Simulation summary

At the CCSD(T) at the basis limit level, the SiF$_{2}$ + Cl$_{3}$Si–Cl insertion reaction shows an E$_{bind}$ of the complex of 7.90 kJ mol⁻¹, a barrier to insertion of 75.25 kJ mol⁻¹ and a net energy change from reactants to products of -132.98 kJ mol⁻¹.